DFT (r2SCAN) predicts that ScCu4Si (space group #216) has an average volume per atom of 13.4 Å^3/atom.